{"formula": "reaction Rh(cod)(Cp)* → Rh(cod)* + (Cp)* on Rh(211) precovered with 1.1 (Cp) per nm²", "case": "1.78 nm² cell, cod: 1,5-cyclooctadiene", "xc": "rev-vdW-DF2", "remark": "this method missed its lab check on clean surfaces' barriers; an adsorbate's ring lies on the surface, and has nearly left its metal", "activation energy (Ea) relative to the adsorbed reactant state [eV]": 0.29}
{"formula": "reaction Ru(C2H5)Cp(CO)2* → Ru(CH3CH)Cp(CO)2* + H* on Ru(10-15) precovered with 1.8 (Cp) per nm²", "case": "slab cell with a surface area of 1.69 nm²", "xc": "harmonic transition-state theory on optB88-vdW//rev-vdW-DF2", "remark": "the same calculation in rev-vdW-DF2 missed its lab check on clean surfaces' barriers; the barrier may be far too high, as the path may not begin at the reactant's lowest pose; may be too fast, as any rise to the separated fragments isn't counted", "log10(kf/s⁻¹) at 200 °C": 8.1, "log10(kf/s⁻¹) at 300 °C": 8.9, "log10(kf/s⁻¹) at 400 °C": 9.4, "log10 γ (reaction probability per gas-phase collision with the surface, no blocking by the layer, 300 °C)": 0.0}
{"formula": "Al(C2H5)3* ⟶ Al(C2H5)2* + C2H5* on Al/Ir-terminated IrAl(110) with a PF3 areal density of 2.9 per nm²", "case": "slab cell with a surface area of 1.02 nm²", "xc": "harmonic transition-state theory on rev-vdW-DF2", "remark": "this method missed its lab check on clean surfaces' barriers; a bond is so stretched that an adsorbate may be little more than its pieces; an adsorbed state may be short-lived; it may split as it lands; the barrier may be far too high, as the path may not begin at the reactant's lowest pose; the saddle has no imaginary mode on a rigid slab; may be too fast, as any rise to the separated fragments isn't counted", "log10(kf/s⁻¹) at 200 °C": 7.9, "log10(kf/s⁻¹) at 300 °C": 8.7, "log10(kf/s⁻¹) at 400 °C": 9.3}
{"formula": "aqueous ClO⁻ oxidation of the corner SiF-Si bond on an H-terminated Si10 cage representing Si(111)", "case": "3 additional explicit water molecules, 1 M etchant, stepwise oxidation", "xc": "ωB97M-V/SMD//B3LYP-D4", "remark": "this method missed its lab check; the vibrations don't confirm a saddle; only the oxidant's O transfer was searched, and its Cl transfer may be much faster", "ΔG‡ component at 25 °C from the electronic energy in vacuum [kJ/mol]": -75.3, "continuum solvation contribution to ΔG‡ at 25 °C [kJ/mol]": 48.7, "zero-point correction to the Gibbs free energy barrier at 25 °C [kJ/mol]": 8.5, "thermal correction to ΔH‡ at 25 °C (ZPE not included) [kJ/mol]": -1.9, "−TΔ‡S (25 °C) [kJ/mol]": 60.9}
{"formula": "monoclinic ZrO2", "case": "Y_Zr defect, charge 0, spin 1/2, about C1 symmetry, nucleus: O with 2 Zr at 2.00 to 2.12 Å and 1 Y at 2.17 Å, 2.89 Å from the atom with the most spin", "xc": "HSE", "remark": "a lower, rearranged state exists", "spin-up minus spin-down p occupation in the atom's PAW sphere [electrons]": 0.027}
{"formula": "reaction Co(acac)2* → Co(acac)* + acac* on Si-terminated CoSi2(111) precovered with 2.7 acac per nm²", "case": "1.49 nm² cell, acac: acetylacetonate", "xc": "RPBE//rev-vdW-DF2", "remark": "an adsorbed state may be short-lived; the barrier may be far too high, as the path may not begin at the reactant's lowest pose; the layer rearranges into a higher form than its reference, and a lower one may exist; the search may have missed a lower arrangement of the layer; the reactant is unbound in this method, so this means little", "activation energy (Ea) relative to the adsorbed reactant state [eV]": 4.00}
{"formula": "gaseous SiCl(NH2)", "case": "name: amidochlorosilicon", "xc": "binary-encounter-Bethe (BEB) theory on G0W0 levels//ωB97X-D3(BJ)", "remark": "not checked against measurements", "peak position of the electron-impact ionization cross section [eV]": 66}
{"formula": "bare (111)-oriented iridium surface", "case": "Cl atom (bonded to Si) of intact adsorbed SiCl2, θ = 0.98 nm⁻²", "xc": "PBEsol ΔSCF on r2SCAN+rVV10 geometries", "remark": "its lab check passed, but had no case like this; at best metastable, as a reacted form is lower", "Cl 2p3/2 core-level binding energy (CLBE, Fermi-level reference, aligned to one measured peak) [eV]": 198.87}